Computed values

hybrid DFT (HSE06) run on orthorhombic rhodium monophosphide (space group Pnma), on the lattice of CoP finished: density of states within about 0.2 eV of the Fermi energy = 0.240 states/eV per atom
DFT (r2SCAN) run on hexagonal Cu₂LaSi₃ (space group P6/mmm) finished: density of states within about 0.2 eV of the Fermi energy = 0.284 states/eV per atom, G_VRH = 45.04 GPa, modulus of elasticity (Hill average) = 119.2 GPa, C11 = 158.4 GPa, C12 = 93.43 GPa, C13 = 72.82 GPa
rSCAN run on hexagonal CuCaP (space group P6₃/mmc) (remark: doubtful: the average over energy may be far from the value at the Fermi level itself, and can even change the other way) finished: density of states within about 0.2 eV of the Fermi energy = 0.091 states/eV per atom
LAK run on ZrTe (space group P-6m2) finished: density of states within about 0.2 eV of the Fermi energy = 0.144 states/eV per atom
r2SCAN-L run on Mo5RhAl2 (space group P-4m2) finished: density of states within about 0.2 eV of the Fermi energy = 0.751 states/eV per atom
hybrid DFT (HSE06) run on ZrNb3N4 (space group I4/mmm) finished: density of states within about 0.2 eV of the Fermi energy = 0.390 states/eV per atom
DFT-PBEsol run on monoclinic MoTa₂CO₂ (space group Pm) finished: density of states within about 0.2 eV of the Fermi energy = 0.463 states/eV per atom, direction-averaged Drude plasma frequency = 3.399 eV, bulk resistivity × MFP, directional mean = 15.22 10⁻¹⁶ Ω m²
OFR2 run on cubic Ni₂Ta (space group Fd3̄m) finished: density of states within about 0.2 eV of the Fermi energy = 1.433 states/eV per atom
BEEF-vdW run on rhombohedral Bi₄Ga₄CdO (space group R3m) finished: density of states within about 0.2 eV of the Fermi energy = 0.131 states/eV per atom
hybrid DFT (HSE06) run on tetragonal Al₂Co₂LaB (space group P4/mmm) finished: density of states within about 0.2 eV of the Fermi energy = 0.381 states/eV per atom, electron spin polarization in an energy window around E_F = 23.82 %, maximum atom-resolved spin moment = 1.018 μB
LDA+SOC run on L10 AuCu (space group P4/mmm) finished: density of states within about 0.2 eV of the Fermi energy = 0.297 states/eV per atom, mean Fermi velocity ⟨v_F⟩ = 9.125 10⁵ m/s
DFT (r2SCAN) run on cubic SnAgMg (space group F4̄3m) finished: density of states within about 0.2 eV of the Fermi energy = 0.346 states/eV per atom, mean Fermi velocity ⟨v_F⟩ = 10.21 10⁵ m/s, direction-averaged Drude plasma frequency = 6.739 eV, bulk resistivity × MFP, directional mean = 11.95 10⁻¹⁶ Ω m²